Relaxed structures from a DFT study of these cases:
- tricarbonyl(2,3-dimethylbutadiene)ruthenium adsorbed on TiN(111), with a full layer of O in the places of the next N, and H on one O in three
- the reaction O-H* + Ru(dmbd)(CO)3 → O-Ru(CO)3(dmbd·H)* (Ru(dmbd)(CO)3 = tricarbonyl(2,3-dimethylbutadiene)ruthenium) on TiN(111), with a full layer of O in the places of the next N, and H on one O in three
- the reaction Ru(dmbd)(CO)3 → Ru(dmbd)(CO)2* + CO (Ru(dmbd)(CO)3 = tricarbonyl(2,3-dimethylbutadiene)ruthenium) on TiN(111), with a full layer of O in the places of the next N, and H on one O in three

They can include metastable forms and reference structures, such as a clean host or a free molecule. Learned potentials proposed many of the starting structures, and made any amorphous part.

A slab (C9H14N36O27RuTi48), relaxed in r2SCAN+rVV10 with the first 48 atoms held:
135
Lattice="10.3475 0 0 -5.1737 8.9612 0 0 0 32.5" pbc="T T F"
O 1.725 0 6
O 6.898 0 6
O -0.862 1.494 6
O 4.312 1.494 6
O 1.725 2.987 6
O 6.898 2.987 6
O -0.862 4.481 6
O 4.312 4.481 6
O -3.449 5.974 6
O 1.725 5.974 6
O -0.862 7.468 6
O 4.312 7.468 6
Ti 3.449 0 6.95
Ti 8.623 0 6.95
Ti 0.862 1.494 6.95
Ti 6.036 1.494 6.95
Ti -1.725 2.987 6.95
Ti 3.449 2.987 6.95
Ti 0.862 4.481 6.95
Ti 6.036 4.481 6.95
Ti -1.725 5.974 6.95
Ti 3.449 5.974 6.95
Ti -4.312 7.468 6.95
Ti 0.862 7.468 6.95
N 0 0 8.17
N 5.174 0 8.17
N 2.587 1.494 8.17
N 7.761 1.494 8.17
N 0 2.987 8.17
N 5.174 2.987 8.17
N -2.587 4.481 8.17
N 2.587 4.481 8.17
N 0 5.974 8.17
N 5.174 5.974 8.17
N -2.587 7.468 8.17
N 2.587 7.468 8.17
Ti 1.725 0 9.389
Ti 6.898 0 9.389
Ti -0.862 1.494 9.389
Ti 4.312 1.494 9.389
Ti 1.725 2.987 9.389
Ti 6.898 2.987 9.389
Ti -0.862 4.481 9.389
Ti 4.312 4.481 9.389
Ti -3.449 5.974 9.389
Ti 1.725 5.974 9.389
Ti -0.862 7.468 9.389
Ti 4.312 7.468 9.389
N 0.859 1.497 10.612
N 6.034 1.498 10.611
N -1.721 2.988 10.613
N 3.453 2.987 10.612
N 0.86 4.476 10.612
N 6.034 4.477 10.612
N -1.727 5.977 10.613
N 3.448 5.977 10.613
N -4.308 7.467 10.613
N 0.867 7.467 10.612
N -1.727 8.957 10.611
N 3.447 8.957 10.612
Ti 2.585 1.492 11.831
Ti 7.76 1.492 11.832
Ti -2.587 4.48 11.836
Ti 2.586 4.479 11.834
Ti 0 5.972 11.832
Ti 5.173 5.973 11.837
Ti 2.588 7.467 11.85
Ti 0.001 8.959 11.829
Ti 5.173 8.96 11.834
Ti -0.001 2.988 11.851
Ti 5.174 2.988 11.85
Ti -2.587 7.468 11.851
N -0.858 1.503 13.067
N 4.316 1.502 13.06
N 1.711 2.987 13.065
N 6.886 2.989 13.066
N -0.857 4.47 13.069
N 4.319 4.469 13.068
N -3.445 5.983 13.072
N 1.73 5.982 13.066
N -0.874 7.466 13.064
N 4.3 7.467 13.07
N -3.445 8.949 13.066
N 1.732 8.948 13.064
Ti 3.486 0.068 14.242
Ti 0.904 1.426 14.244
Ti 6.076 1.427 14.237
Ti 3.371 2.986 14.243
Ti 8.54 2.984 14.25
Ti 3.488 5.902 14.25
Ti 0.782 7.466 14.244
Ti 8.662 0.069 14.252
Ti 6.074 4.548 14.262
Ti 0.899 4.551 14.251
Ti -1.687 5.905 14.253
Ti 5.957 7.466 14.257
O -0.001 0.002 15.27
O 2.585 1.492 15.267
O 7.756 1.49 15.268
O 2.583 4.476 15.269
O 7.761 4.478 15.27
O 0 5.977 15.27
O 5.171 5.973 15.271
O 0.002 8.958 15.259
O -0.001 2.985 15.385
O 5.168 2.978 15.372
O -2.583 7.473 15.375
O 2.586 7.466 15.384
H 5.156 2.88 16.336
H -0.016 2.988 16.348
H -2.5 7.526 16.339
H 2.594 7.457 16.347
H 0.992 0.41 17.447
H -0.618 8.163 17.449
H 5.538 0.954 17.46
H 2.642 3.357 17.455
C 5.076 1.61 18.189
C -1.417 8.209 18.179
C 2.944 0.435 18.295
C 3.639 1.679 18.299
C 1.456 0.335 18.438
H 5.623 2.53 18.386
C 2.942 2.997 18.445
H -1.913 7.26 18.37
H 3.616 3.743 18.87
H -3.999 8.328 18.855
H 1.034 1.113 19.073
H 2.055 2.943 19.074
Ru 4.453 0.402 19.92
O 1.946 7.888 20.123
C 0.944 8.442 20.112
C 4.731 1.828 21.163
C -1.784 8.361 21.154
O 4.902 2.709 21.874
O -2.439 7.743 21.861

A slab (C9H14N36O27RuTi48), relaxed in r2SCAN+rVV10 with the first 48 atoms held:
135
Lattice="10.3475 0 0 -5.1737 8.9612 0 0 0 32.5" pbc="T T F"
O 1.725 0 6
O 6.898 0 6
O -0.862 1.494 6
O 4.312 1.494 6
O 1.725 2.987 6
O 6.898 2.987 6
O -0.862 4.481 6
O 4.312 4.481 6
O -3.449 5.974 6
O 1.725 5.974 6
O -0.862 7.468 6
O 4.312 7.468 6
Ti 3.449 0 6.95
Ti 8.623 0 6.95
Ti 0.862 1.494 6.95
Ti 6.036 1.494 6.95
Ti -1.725 2.987 6.95
Ti 3.449 2.987 6.95
Ti 0.862 4.481 6.95
Ti 6.036 4.481 6.95
Ti -1.725 5.974 6.95
Ti 3.449 5.974 6.95
Ti -4.312 7.468 6.95
Ti 0.862 7.468 6.95
N 0 0 8.17
N 5.174 0 8.17
N 2.587 1.494 8.17
N 7.761 1.494 8.17
N 0 2.987 8.17
N 5.174 2.987 8.17
N -2.587 4.481 8.17
N 2.587 4.481 8.17
N 0 5.974 8.17
N 5.174 5.974 8.17
N -2.587 7.468 8.17
N 2.587 7.468 8.17
Ti 1.725 0 9.389
Ti 6.898 0 9.389
Ti -0.862 1.494 9.389
Ti 4.312 1.494 9.389
Ti 1.725 2.987 9.389
Ti 6.898 2.987 9.389
Ti -0.862 4.481 9.389
Ti 4.312 4.481 9.389
Ti -3.449 5.974 9.389
Ti 1.725 5.974 9.389
Ti -0.862 7.468 9.389
Ti 4.312 7.468 9.389
N 0.86 1.497 10.612
N 6.033 1.497 10.612
N -1.72 2.987 10.612
N 3.453 2.988 10.613
N 0.861 4.476 10.612
N 6.034 4.476 10.612
N -1.726 5.977 10.613
N 3.447 5.977 10.613
N -4.307 7.466 10.612
N 0.866 7.467 10.612
N -1.727 8.957 10.612
N 3.446 8.957 10.611
Ti 2.585 1.493 11.833
Ti 7.759 1.493 11.831
Ti 2.587 4.48 11.837
Ti 7.76 4.477 11.834
Ti 0.001 5.973 11.835
Ti 5.173 5.971 11.834
Ti -2.587 7.468 11.848
Ti -0.001 8.959 11.83
Ti 5.173 8.959 11.83
Ti 0.001 2.988 11.852
Ti 5.173 2.987 11.852
Ti 2.587 7.468 11.85
N -0.857 1.503 13.064
N 4.315 1.503 13.066
N 1.712 2.987 13.069
N 6.886 2.987 13.067
N -0.857 4.468 13.068
N 4.316 4.47 13.071
N -3.444 5.981 13.067
N 1.73 5.983 13.07
N -0.875 7.467 13.066
N 4.298 7.466 13.064
N -3.442 8.948 13.065
N 1.73 8.949 13.063
Ti 8.662 0.068 14.243
Ti 0.903 1.423 14.245
Ti 6.076 1.425 14.242
Ti -1.686 5.9 14.246
Ti 3.486 5.908 14.25
Ti 0.783 7.467 14.248
Ti 5.954 7.469 14.243
Ti 3.492 0.07 14.25
Ti 3.367 2.988 14.254
Ti 8.541 2.984 14.252
Ti 0.9 4.547 14.254
Ti 6.074 4.548 14.257
O 2.585 1.489 15.267
O 7.76 1.488 15.273
O 2.585 4.484 15.279
O 7.759 4.478 15.27
O -0.004 5.973 15.265
O 5.178 5.974 15.265
O -0.001 8.955 15.265
O 5.171 8.954 15.262
O 0 2.981 15.374
O 5.171 2.982 15.374
O -2.588 7.467 15.38
O 2.585 7.486 15.39
H -0.005 2.885 16.334
H 5.179 2.881 16.333
H -2.592 7.477 16.342
H 2.588 7.602 16.351
H 1.569 5.864 17.341
H 3.583 5.809 17.368
O -0.347 1.471 17.855
O 5.537 1.487 17.859
H 0.164 6.705 17.99
H 4.982 6.704 17.957
C 6.381 0.865 18.327
C 9.152 0.856 18.325
C 1.039 6.111 18.258
C 4.129 6.098 18.263
H 0.672 5.17 18.682
H 4.528 5.18 18.708
C 1.873 6.81 19.288
C 3.298 6.806 19.289
Ru 2.591 8.944 19.311
C 3.934 7.548 20.345
C 1.241 7.553 20.345
H 0.168 7.685 20.261
H 5.008 7.675 20.258
C 7.768 1.217 20.755
H 1.589 7.439 21.365
H 3.588 7.436 21.366
O 7.769 1.909 21.667

A slab (C9H14N36O27RuTi48), relaxed in r2SCAN+rVV10 with the first 48 atoms held:
135
Lattice="10.3475 0 0 -5.1737 8.9612 0 0 0 32.5" pbc="T T F"
O 1.725 0 6
O 6.898 0 6
O -0.862 1.494 6
O 4.312 1.494 6
O 1.725 2.987 6
O 6.898 2.987 6
O -0.862 4.481 6
O 4.312 4.481 6
O -3.449 5.974 6
O 1.725 5.974 6
O -0.862 7.468 6
O 4.312 7.468 6
Ti 3.449 0 6.95
Ti 8.623 0 6.95
Ti 0.862 1.494 6.95
Ti 6.036 1.494 6.95
Ti -1.725 2.987 6.95
Ti 3.449 2.987 6.95
Ti 0.862 4.481 6.95
Ti 6.036 4.481 6.95
Ti -1.725 5.974 6.95
Ti 3.449 5.974 6.95
Ti -4.312 7.468 6.95
Ti 0.862 7.468 6.95
N 0 0 8.17
N 5.174 0 8.17
N 2.587 1.494 8.17
N 7.761 1.494 8.17
N 0 2.987 8.17
N 5.174 2.987 8.17
N -2.587 4.481 8.17
N 2.587 4.481 8.17
N 0 5.974 8.17
N 5.174 5.974 8.17
N -2.587 7.468 8.17
N 2.587 7.468 8.17
Ti 1.725 0 9.389
Ti 6.898 0 9.389
Ti -0.862 1.494 9.389
Ti 4.312 1.494 9.389
Ti 1.725 2.987 9.389
Ti 6.898 2.987 9.389
Ti -0.862 4.481 9.389
Ti 4.312 4.481 9.389
Ti -3.449 5.974 9.389
Ti 1.725 5.974 9.389
Ti -0.862 7.468 9.389
Ti 4.312 7.468 9.389
N 0.86 1.498 10.613
N 6.034 1.496 10.613
N -1.721 2.987 10.613
N 3.454 2.986 10.612
N 0.86 4.477 10.612
N 6.034 4.475 10.612
N -1.727 5.977 10.613
N 3.447 5.977 10.611
N -4.307 7.467 10.612
N 0.866 7.467 10.612
N -1.727 8.957 10.612
N 3.447 8.958 10.611
Ti 0 -0.001 11.832
Ti 2.586 1.492 11.834
Ti 7.759 1.493 11.833
Ti 2.587 4.477 11.83
Ti 7.76 4.479 11.835
Ti -0.003 5.973 11.833
Ti 5.173 5.972 11.831
Ti 2.587 7.468 11.85
Ti -0.001 8.959 11.835
Ti 0 2.988 11.85
Ti 5.175 2.987 11.852
Ti -2.587 7.468 11.852
N -0.858 1.503 13.067
N 4.316 1.502 13.069
N 1.712 2.986 13.067
N 6.886 2.986 13.069
N -0.857 4.469 13.069
N 4.319 4.466 13.065
N -3.444 5.982 13.068
N 1.727 5.982 13.062
N -0.876 7.467 13.069
N 4.299 7.468 13.062
N 1.73 8.95 13.067
N -3.443 8.95 13.067
Ti 0.903 1.422 14.248
Ti 6.076 1.423 14.248
Ti 8.541 2.987 14.249
Ti 3.486 5.905 14.236
Ti 5.954 7.467 14.243
Ti 3.488 0.069 14.253
Ti 8.659 0.066 14.251
Ti 3.367 2.987 14.251
Ti 6.075 4.549 14.252
Ti 0.904 4.551 14.25
Ti -1.684 5.903 14.252
Ti 0.782 7.467 14.251
O 10.344 0.002 15.26
O 2.585 1.492 15.27
O 7.761 1.489 15.274
O 2.587 4.481 15.267
O 7.758 4.478 15.27
O 0.001 5.972 15.269
O 5.168 5.972 15.27
O -0.001 8.96 15.272
O 0.003 2.988 15.382
O 5.173 2.986 15.385
O -2.593 7.466 15.383
O 2.586 7.461 15.355
H 0.02 2.993 16.345
H 5.175 2.987 16.348
H 2.629 7.379 16.323
H -2.607 7.462 16.346
H 5.34 7.054 17.442
H 9.003 1.619 17.453
H 3.638 6.042 17.556
H 1.185 8.949 17.577
C 5.322 7.866 18.161
C 2.985 6.518 18.281
H -4.086 8.4 18.262
C 4.138 8.668 18.299
C 9.37 1.202 18.398
C 2.902 7.96 18.376
H 2.067 5.971 18.469
H 0.049 1.532 18.561
C 1.582 8.652 18.555
H 0.857 7.977 19.01
H 6.832 0.585 19.171
H 8.746 1.603 19.197
Ru 4.242 7.193 19.957
C 5.21 5.556 20.139
O 5.786 4.566 20.154
C 5.271 8.298 21.129
C 2.866 6.906 21.259
O 0.731 0.023 21.791
O 2.012 6.732 22.001

A slab (C9H14N36O27RuTi48), relaxed in r2SCAN+rVV10 with the first 48 atoms held:
135
Lattice="10.3475 0 0 -5.1737 8.9612 0 0 0 32.5" pbc="T T F"
O 1.725 0 6
O 6.898 0 6
O -0.862 1.494 6
O 4.312 1.494 6
O 1.725 2.987 6
O 6.898 2.987 6
O -0.862 4.481 6
O 4.312 4.481 6
O -3.449 5.974 6
O 1.725 5.974 6
O -0.862 7.468 6
O 4.312 7.468 6
Ti 3.449 0 6.95
Ti 8.623 0 6.95
Ti 0.862 1.494 6.95
Ti 6.036 1.494 6.95
Ti -1.725 2.987 6.95
Ti 3.449 2.987 6.95
Ti 0.862 4.481 6.95
Ti 6.036 4.481 6.95
Ti -1.725 5.974 6.95
Ti 3.449 5.974 6.95
Ti -4.312 7.468 6.95
Ti 0.862 7.468 6.95
N 0 0 8.17
N 5.174 0 8.17
N 2.587 1.494 8.17
N 7.761 1.494 8.17
N 0 2.987 8.17
N 5.174 2.987 8.17
N -2.587 4.481 8.17
N 2.587 4.481 8.17
N 0 5.974 8.17
N 5.174 5.974 8.17
N -2.587 7.468 8.17
N 2.587 7.468 8.17
Ti 1.725 0 9.389
Ti 6.898 0 9.389
Ti -0.862 1.494 9.389
Ti 4.312 1.494 9.389
Ti 1.725 2.987 9.389
Ti 6.898 2.987 9.389
Ti -0.862 4.481 9.389
Ti 4.312 4.481 9.389
Ti -3.449 5.974 9.389
Ti 1.725 5.974 9.389
Ti -0.862 7.468 9.389
Ti 4.312 7.468 9.389
N 0.86 1.497 10.612
N 6.033 1.496 10.613
N -1.721 2.987 10.613
N 3.454 2.987 10.612
N 0.86 4.477 10.612
N 6.034 4.476 10.612
N -1.727 5.978 10.613
N 3.447 5.977 10.612
N -4.307 7.467 10.612
N 0.866 7.467 10.613
N -1.727 8.957 10.613
N 3.446 8.957 10.611
Ti 2.585 1.494 11.833
Ti 7.759 1.491 11.831
Ti 0.001 2.989 11.848
Ti -2.586 4.479 11.834
Ti 2.588 4.479 11.833
Ti -0.002 5.974 11.835
Ti 5.173 5.971 11.833
Ti 2.586 7.468 11.85
Ti 0 8.959 11.836
Ti 5.174 8.959 11.83
Ti 5.174 2.987 11.851
Ti -2.588 7.468 11.851
N -0.857 1.503 13.064
N 4.317 1.502 13.068
N 1.712 2.985 13.066
N 6.885 2.986 13.067
N -0.859 4.47 13.067
N 4.319 4.467 13.067
N -3.444 5.981 13.068
N 1.729 5.985 13.066
N -0.874 7.466 13.071
N 4.299 7.467 13.062
N 1.73 8.947 13.068
N -3.442 8.951 13.066
Ti 8.66 0.065 14.247
Ti 0.902 1.42 14.249
Ti 6.078 1.422 14.248
Ti 3.369 2.984 14.247
Ti 8.541 2.987 14.247
Ti 0.899 4.546 14.239
Ti 3.489 5.909 14.24
Ti 5.956 7.466 14.242
Ti 3.489 0.067 14.255
Ti 6.073 4.551 14.255
Ti -1.685 5.904 14.256
Ti 0.784 7.467 14.259
O 10.342 0 15.262
O 2.583 1.492 15.269
O 7.766 1.493 15.258
O 2.584 4.481 15.266
O 7.758 4.477 15.271
O -0.001 5.968 15.268
O 5.17 5.975 15.271
O -0.001 8.96 15.268
O -0.001 2.986 15.381
O 5.176 2.979 15.385
O -2.592 7.468 15.373
O 2.598 7.462 15.39
H 5.199 2.936 16.347
H -0.006 2.981 16.343
H -2.689 7.499 16.333
H 2.677 7.465 16.356
H 3.638 4.702 17.287
H 1.678 5.309 17.287
O -4.102 7.87 17.846
O 6.86 0.753 17.969
H 0.518 6.411 18.036
H 5.185 4.758 18.145
C 1.216 5.595 18.23
C 4.113 4.585 18.259
C 5.192 7.868 18.304
C 2.444 8.96 18.38
H 3.974 3.545 18.582
H 0.62 4.745 18.583
C 3.548 5.493 19.309
C 2.203 5.967 19.292
Ru 3.576 7.723 19.32
H 5.43 5.74 20.317
H 0.873 7.348 20.263
C 4.373 5.972 20.384
C 1.841 6.867 20.356
C 4.059 8.941 20.705
H 3.99 5.988 21.397
H 2.12 6.638 21.378
O 9.517 0.66 21.58

A slab (C9H14N36O27RuTi48), relaxed in r2SCAN+rVV10 with the first 48 atoms held:
135
Lattice="10.3475 0 0 -5.1737 8.9612 0 0 0 32.5" pbc="T T F"
O 1.725 0 6
O 6.898 0 6
O -0.862 1.494 6
O 4.312 1.494 6
O 1.725 2.987 6
O 6.898 2.987 6
O -0.862 4.481 6
O 4.312 4.481 6
O -3.449 5.974 6
O 1.725 5.974 6
O -0.862 7.468 6
O 4.312 7.468 6
Ti 3.449 0 6.95
Ti 8.623 0 6.95
Ti 0.862 1.494 6.95
Ti 6.036 1.494 6.95
Ti -1.725 2.987 6.95
Ti 3.449 2.987 6.95
Ti 0.862 4.481 6.95
Ti 6.036 4.481 6.95
Ti -1.725 5.974 6.95
Ti 3.449 5.974 6.95
Ti -4.312 7.468 6.95
Ti 0.862 7.468 6.95
N 0 0 8.17
N 5.174 0 8.17
N 2.587 1.494 8.17
N 7.761 1.494 8.17
N 0 2.987 8.17
N 5.174 2.987 8.17
N -2.587 4.481 8.17
N 2.587 4.481 8.17
N 0 5.974 8.17
N 5.174 5.974 8.17
N -2.587 7.468 8.17
N 2.587 7.468 8.17
Ti 1.725 0 9.389
Ti 6.898 0 9.389
Ti -0.862 1.494 9.389
Ti 4.312 1.494 9.389
Ti 1.725 2.987 9.389
Ti 6.898 2.987 9.389
Ti -0.862 4.481 9.389
Ti 4.312 4.481 9.389
Ti -3.449 5.974 9.389
Ti 1.725 5.974 9.389
Ti -0.862 7.468 9.389
Ti 4.312 7.468 9.389
N 0.861 1.497 10.612
N 6.033 1.496 10.613
N -1.72 2.986 10.612
N 3.453 2.986 10.613
N 0.86 4.476 10.612
N 6.033 4.476 10.611
N -1.727 5.978 10.612
N 3.446 5.978 10.612
N -4.307 7.468 10.611
N 0.865 7.468 10.613
N -1.726 8.958 10.612
N 3.446 8.957 10.612
Ti 2.586 1.492 11.836
Ti 7.759 1.492 11.834
Ti 2.585 4.479 11.832
Ti 7.76 4.478 11.831
Ti -0.001 5.972 11.834
Ti 5.172 5.973 11.829
Ti 2.586 7.468 11.85
Ti -0.001 8.96 11.837
Ti 5.173 8.96 11.832
Ti 0.001 2.986 11.851
Ti 5.174 2.987 11.851
Ti -2.586 7.468 11.85
N -0.856 1.501 13.067
N 4.317 1.501 13.072
N 1.712 2.986 13.069
N 6.886 2.984 13.066
N -0.855 4.468 13.065
N 4.316 4.469 13.064
N -3.444 5.982 13.061
N 1.729 5.983 13.067
N -0.876 7.468 13.069
N 4.297 7.468 13.064
N -3.441 8.951 13.067
N 1.73 8.95 13.07
Ti 0.901 1.42 14.25
Ti 8.543 2.988 14.244
Ti 6.077 4.546 14.242
Ti -1.687 5.905 14.244
Ti 3.487 5.903 14.244
Ti 0.78 7.465 14.25
Ti 5.959 7.468 14.238
Ti 3.488 0.066 14.262
Ti 8.663 0.068 14.251
Ti 6.074 1.423 14.257
Ti 3.37 2.985 14.252
Ti 0.904 4.547 14.251
O 2.584 1.492 15.27
O 7.763 1.492 15.27
O 2.589 4.481 15.27
O 7.759 4.477 15.267
O -0.002 5.968 15.269
O 5.17 5.973 15.259
O 0 8.958 15.271
O 5.173 8.955 15.268
O -0.001 2.985 15.385
O 5.176 2.992 15.374
O -2.592 7.458 15.374
O 2.586 7.465 15.384
H 0.009 2.973 16.348
H 5.176 3.091 16.338
H -2.669 7.395 16.337
H 2.574 7.468 16.347
H 7.571 2.514 17.442
H 4.766 5.04 17.451
H -1.019 5.382 17.452
H 5.824 6.747 17.47
C 5.194 4.36 18.178
C -3.725 6.657 18.197
C 6.626 4.222 18.292
C -2.969 5.432 18.299
C 7.261 2.872 18.43
H 4.604 3.465 18.364
C -1.478 5.46 18.445
H -3.183 7.579 18.399
H 6.544 2.15 18.826
H -1.151 6.406 18.878
H 8.133 2.874 19.082
H -1.095 4.651 19.066
Ru 5.869 5.518 19.924
C 4.258 6.526 20.132
O 3.288 7.136 20.161
C 5.507 4.099 21.154
C -3.368 6.443 21.176
O 5.282 3.225 21.858
O -2.683 7.013 21.896

A slab (C9H14N36O27RuTi48), relaxed in r2SCAN+rVV10 with the first 48 atoms held:
135
Lattice="10.3475 0 0 -5.1737 8.9612 0 0 0 32.5" pbc="T T F"
O 1.725 0 6
O 6.898 0 6
O -0.862 1.494 6
O 4.312 1.494 6
O 1.725 2.987 6
O 6.898 2.987 6
O -0.862 4.481 6
O 4.312 4.481 6
O -3.449 5.974 6
O 1.725 5.974 6
O -0.862 7.468 6
O 4.312 7.468 6
Ti 3.449 0 6.95
Ti 8.623 0 6.95
Ti 0.862 1.494 6.95
Ti 6.036 1.494 6.95
Ti -1.725 2.987 6.95
Ti 3.449 2.987 6.95
Ti 0.862 4.481 6.95
Ti 6.036 4.481 6.95
Ti -1.725 5.974 6.95
Ti 3.449 5.974 6.95
Ti -4.312 7.468 6.95
Ti 0.862 7.468 6.95
N 0 0 8.17
N 5.174 0 8.17
N 2.587 1.494 8.17
N 7.761 1.494 8.17
N 0 2.987 8.17
N 5.174 2.987 8.17
N -2.587 4.481 8.17
N 2.587 4.481 8.17
N 0 5.974 8.17
N 5.174 5.974 8.17
N -2.587 7.468 8.17
N 2.587 7.468 8.17
Ti 1.725 0 9.389
Ti 6.898 0 9.389
Ti -0.862 1.494 9.389
Ti 4.312 1.494 9.389
Ti 1.725 2.987 9.389
Ti 6.898 2.987 9.389
Ti -0.862 4.481 9.389
Ti 4.312 4.481 9.389
Ti -3.449 5.974 9.389
Ti 1.725 5.974 9.389
Ti -0.862 7.468 9.389
Ti 4.312 7.468 9.389
N 0.86 1.497 10.612
N 6.033 1.497 10.612
N -1.721 2.987 10.612
N 3.454 2.987 10.612
N 0.86 4.477 10.612
N 6.034 4.476 10.612
N -1.727 5.978 10.613
N 3.447 5.977 10.612
N -4.307 7.467 10.612
N 0.866 7.468 10.613
N -1.727 8.957 10.613
N 3.446 8.957 10.611
Ti 2.585 1.494 11.833
Ti 7.759 1.492 11.831
Ti 0.001 2.989 11.848
Ti -2.587 4.479 11.834
Ti 2.588 4.479 11.834
Ti -0.002 5.974 11.835
Ti 5.172 5.972 11.833
Ti 2.586 7.468 11.85
Ti 0 8.959 11.836
Ti 5.174 8.959 11.83
Ti 5.174 2.987 11.851
Ti -2.588 7.468 11.851
N -0.857 1.503 13.064
N 4.316 1.502 13.068
N 1.712 2.985 13.066
N 6.885 2.987 13.067
N -0.859 4.47 13.067
N 4.318 4.467 13.067
N -3.444 5.982 13.068
N 1.729 5.985 13.066
N -0.874 7.467 13.071
N 4.299 7.468 13.062
N 1.73 8.947 13.067
N -3.443 8.951 13.066
Ti 8.66 0.065 14.246
Ti 0.902 1.42 14.249
Ti 6.077 1.422 14.248
Ti 3.369 2.984 14.248
Ti 8.541 2.988 14.246
Ti 0.899 4.547 14.24
Ti 3.489 5.909 14.241
Ti 5.956 7.467 14.242
Ti 3.489 0.067 14.255
Ti 6.072 4.551 14.255
Ti -1.686 5.905 14.256
Ti 0.784 7.467 14.259
O 10.341 0 15.262
O 2.583 1.492 15.269
O 7.766 1.493 15.257
O 2.583 4.481 15.267
O 7.758 4.477 15.271
O -0.001 5.969 15.267
O 5.17 5.975 15.271
O -0.001 8.96 15.268
O -0.001 2.986 15.381
O 5.176 2.98 15.385
O -2.593 7.468 15.374
O 2.597 7.463 15.391
H 5.201 2.935 16.348
H -0.006 2.98 16.343
H -2.69 7.501 16.334
H 2.677 7.472 16.357
H 3.63 4.736 17.29
H 1.673 5.348 17.281
O -4.101 7.902 17.849
O 6.858 0.801 17.966
H 0.521 6.472 18.01
H 5.173 4.793 18.155
C 1.207 5.649 18.217
C 4.1 4.623 18.265
C 5.192 7.903 18.304
C 7.618 0.048 18.375
H 3.959 3.586 18.593
H 0.597 4.81 18.571
C 3.533 5.537 19.309
C 2.191 6.018 19.284
Ru 3.571 7.767 19.315
H 0.862 7.407 20.245
H 5.412 5.779 20.326
C 1.827 6.922 20.344
C 4.355 6.015 20.387
C 9.229 0.022 20.702
H 3.967 6.036 21.398
H 2.099 6.694 21.368
O 9.513 0.697 21.582

A slab (C9H14N36O27RuTi48), relaxed in r2SCAN+rVV10 with the first 48 atoms held:
135
Lattice="10.3475 0 0 -5.1737 8.9612 0 0 0 32.5" pbc="T T F"
O 1.725 0 6
O 6.898 0 6
O -0.862 1.494 6
O 4.312 1.494 6
O 1.725 2.987 6
O 6.898 2.987 6
O -0.862 4.481 6
O 4.312 4.481 6
O -3.449 5.974 6
O 1.725 5.974 6
O -0.862 7.468 6
O 4.312 7.468 6
Ti 3.449 0 6.95
Ti 8.623 0 6.95
Ti 0.862 1.494 6.95
Ti 6.036 1.494 6.95
Ti -1.725 2.987 6.95
Ti 3.449 2.987 6.95
Ti 0.862 4.481 6.95
Ti 6.036 4.481 6.95
Ti -1.725 5.974 6.95
Ti 3.449 5.974 6.95
Ti -4.312 7.468 6.95
Ti 0.862 7.468 6.95
N 0 0 8.169
N 5.174 0 8.169
N 2.587 1.494 8.169
N 7.761 1.494 8.169
N 0 2.987 8.169
N 5.174 2.987 8.169
N -2.587 4.481 8.169
N 2.587 4.481 8.169
N 0 5.974 8.169
N 5.174 5.974 8.169
N -2.587 7.468 8.169
N 2.587 7.468 8.169
Ti 1.725 0 9.389
Ti 6.898 0 9.389
Ti -0.862 1.494 9.389
Ti 4.312 1.494 9.389
Ti 1.725 2.987 9.389
Ti 6.898 2.987 9.389
Ti -0.862 4.481 9.389
Ti 4.312 4.481 9.389
Ti -3.449 5.974 9.389
Ti 1.725 5.974 9.389
Ti -0.862 7.468 9.389
Ti 4.312 7.468 9.389
N 0.86 1.496 10.613
N 6.034 1.494 10.612
N -1.722 2.985 10.613
N 3.455 2.988 10.613
N 0.862 4.48 10.609
N 6.032 4.476 10.613
N -1.727 5.978 10.612
N 3.447 5.978 10.611
N -4.309 7.467 10.611
N 0.866 7.467 10.612
N -1.725 8.956 10.613
N 3.446 8.957 10.611
Ti 2.589 1.494 11.835
Ti 7.759 1.49 11.837
Ti 0.007 2.999 11.839
Ti 5.179 2.979 11.846
Ti 2.588 4.477 11.832
Ti 7.758 4.48 11.837
Ti -0.006 5.974 11.831
Ti 5.169 5.972 11.836
Ti -2.594 7.468 11.844
Ti -0.001 8.955 11.839
Ti 5.17 8.96 11.833
Ti 2.587 7.469 11.85
N 4.316 1.505 13.068
N 9.483 1.491 13.065
N 1.708 2.985 13.06
N 6.88 2.989 13.067
N -0.857 4.463 13.062
N 4.312 4.479 13.071
N -3.44 5.982 13.063
N 1.73 5.98 13.061
N -0.867 7.468 13.071
N 4.299 7.469 13.064
N -3.435 8.948 13.062
N 1.733 8.955 13.065
Ti 0.9 1.422 14.233
Ti 6.07 1.427 14.243
Ti 3.366 2.996 14.24
Ti 8.543 2.978 14.238
Ti 0.901 4.541 14.239
Ti -1.68 5.904 14.241
Ti 5.966 7.462 14.231
Ti 8.632 0.007 14.294
Ti 3.499 0.066 14.256
Ti 6.071 4.553 14.251
Ti 3.464 5.964 14.278
Ti 0.848 7.474 14.264
O 0.011 0.005 15.239
O 2.585 1.492 15.261
O 7.762 1.492 15.257
O 2.578 4.487 15.264
O 7.76 4.476 15.265
O 0.004 5.964 15.257
O 5.172 5.974 15.273
O 0.005 8.956 15.286
O -0.002 2.974 15.375
O 5.162 2.996 15.388
O -2.585 7.462 15.384
O 2.573 7.456 15.429
H -0.025 2.922 16.338
H 5.078 3.049 16.346
H -2.578 7.424 16.346
H 4.873 7.657 16.983
H 7.077 0.16 17.172
H 1.327 0.639 17.434
H 6.654 1.718 17.547
C 0.36 6.885 17.536
H -1.932 3.351 17.557
Ru 2.349 7.259 17.606
C 3.019 5.532 17.723
O -0.727 6.787 17.868
C 4.353 7.925 17.903
C 7.23 0.905 17.998
O 3.494 4.52 17.97
C 9.675 0.437 18.17
C 8.661 1.315 18.2
C 0.771 0.815 18.361
C -1.562 2.795 18.429
H 0.924 1.855 18.648
H -0.544 3.12 18.644
H 4.856 7.376 18.708
H 6.71 0.638 18.921
H 1.228 0.19 19.134
H 8.163 3.112 19.273
C 2.277 7.26 19.455
O 2.286 7.25 20.601
